GeO4PbSr (P2_12_12_1); r2SCAN meta-GGA; cV(298 K): 0.327 kJ/(kg K)
SrBi2O6 (P-31m); r2SCAN meta-GGA; cV(298 K): 0.299 kJ/(kg K)
Cs4SrI6 (R-3c); r²SCAN+rVV10; cV(298 K): 0.197 kJ/(kg K)
B2CoO6Sr2 (C2/m); r²SCAN+U; cV(298 K): 0.537 kJ/(kg K)